Computed values

Compound & Symmetry & System & Method & Remark & DOS near E$_{F}$ (about ±0.2 eV) [states/eV per atom] \\
\hline
BaGaSiF & P4/nmm & on the lattice of BaAlSiF & r2SCAN+D3(BJ)-ATM+SOC & doubtful & 0.094 \\